First-principles data

PET-OMAD-S (machine-learned potential) predicts that Pb4SiGe5 (#44) has a minimum optical phonon frequency ω_min at the Γ point (imaginary modes negative) of 12.49 cm⁻¹.
PET-OMat-S (machine-learned potential) predicts that SnSi3 (#156) (in the GeSi3 lattice) has a minimum optical phonon frequency ω_min at the Γ point (imaginary modes negative) of 36.35 cm⁻¹.
Tersoff (force field) gives 4H-germanium ((0001) in-plane biaxial strain of +2.25%) a minimum optical phonon frequency ω_min at the Γ point (imaginary modes negative) of 72.06 cm⁻¹.
GFN1-xTB (tight binding) gives In2PAs (#115) (uniaxial [001] strain of +4.5%) a minimum optical phonon frequency ω_min at the Γ point (imaginary modes negative) of 37.94 cm⁻¹.